First-principles data

orthorhombic MgZrRh (Pnma)
functional: r²SCAN+rVV10
remark: doubtful: it includes the strain energy of another functional's geometry
E_form: -0.6 eV per atom

triclinic CsRbLi2SiO4 (P-1)
functional: PBEsol
E_form: -2.3 eV per atom

Li3TaO4 (C2/m)
functional: HSE06
E_form: -2.5 eV per atom

hexagonal BaMgGa4 (P6/mmm)
functional: r²SCAN
E_form: -0.4 eV per atom

trigonal TiSi3C4 (P3m1)
functional: LDA
remark: doubtful: it includes the strain energy of another functional's geometry
E_form: -0.2 eV per atom

tetragonal Y4HfTiIr2Si4 (I-42m)
functional: r²SCAN
E_form: -0.9 eV per atom

monoclinic Cd2Zn2Se3Te (Pm)
functional: HSE06
remark: doubtful: it includes the strain energy of another functional's geometry
E_form: -0.7 eV per atom

orthorhombic CsK2Cl3 (Immm)
functional: vdW-DF-C09
remark: doubtful: it includes the strain energy of another functional's geometry
E_form: -2.3 eV per atom

Cs2UI6 (Fm-3m)
functional: rMS-RPBEl
remark: doubtful: it includes the strain energy of another functional's geometry
E_form: -1.1 eV per atom

tetragonal Ga2S2Te (I41md)
functional: PET-MAD-S 1.6 (machine-learned potential)
E_form: -0.7 eV per atom

tetragonal U2Ir2In (P4/mbm)
functional: PET-OMat-S (machine-learned potential)
E_form: -0.5 eV per atom

rhombohedral MgCdTe2 (R3m)
functional: PET-OMat-S (machine-learned potential)
E_form: -0.7 eV per atom

tetragonal Ca4GaP (P4/mmm)
functional: PBEsol
E_form: -0.6 eV per atom

tetragonal Mg5La4Y (P4/mmm)
functional: PET-OMat-S (machine-learned potential)
E_form: -0.1 eV per atom

Li2AlGaSe4 (Pc)
functional: MS1
remark: doubtful: it includes the strain energy of another functional's geometry
E_form: -1.1 eV per atom

trigonal Sr3Fe2SnO9 (P-3m1)
functional: rMS-RPBEl
remark: doubtful: it includes the strain energy of another functional's geometry
E_form: -1.9 eV per atom

MoCo3Al2 (P4/mmm)
functional: LDA
remark: doubtful: it includes the strain energy of another functional's geometry
E_form: -0.5 eV per atom

orthorhombic YIrGe (Pnma)
functional: r²SCAN
E_form: -1.0 eV per atom

monoclinic W3Si5Ge (C2)
functional: r²SCAN
E_form: -0.1 eV per atom

monoclinic RbNaZnS2 (C2/c)
functional: HSE06
E_form: -1.1 eV per atom

monoclinic Sr5Ca2 (C2/c)
functional: PBEsol
E_form: 0.0 eV per atom

Sn8Te5S3 (Cm)
functional: r²SCAN+rVV10
E_form: -0.3 eV per atom

tetragonal Mg2Pt5AsP (P4mm)
functional: MS-B86bl
E_form: -0.6 eV per atom

monoclinic Ga2AlInAs2Sb2 (C2/m)
functional: vdW-DF-C09
remark: doubtful: it includes the strain energy of another functional's geometry
E_form: 0.0 eV per atom

Pd3Te4 (R-3m)
functional: LDA
remark: doubtful: it includes the strain energy of another functional's geometry
E_form: -0.2 eV per atom

orthorhombic URuB4 (Cmmm)
functional: r²SCAN-L
remark: doubtful: it includes the strain energy of another functional's geometry
E_form: -0.5 eV per atom

In2GaAl2B3P8 (P222)
functional: LDA
remark: doubtful: it includes the strain energy of another functional's geometry
E_form: -0.2 eV per atom

MnAl3 (P42/mnm)
functional: PET-OMat-S (machine-learned potential)
E_form: -0.2 eV per atom
observed: MnAl3 (phase not stated): formation enthalpy -15.3 kcal/mol (298 K)

Zn2SiO4-V (Imma)
functional: r²SCAN
E_form: -2.2 eV per atom
observed: Zn2SiO4 (willemite, R-3): formation enthalpy -2.423 eV/atom (298 K)

Ba5Ta4O15 (P-3m1)
functional: HSE06
E_form: -3.2 eV per atom

monoclinic PtSSe (C2/m), two-dimensional crystal, 1L
functional: LDA
remark: doubtful: it includes the strain energy of another functional's geometry
E_form: -0.4 eV per atom

monoclinic Sc2Sb2SeS5 (Pm)
functional: LDA
remark: doubtful: it includes the strain energy of another functional's geometry
E_form: -1.1 eV per atom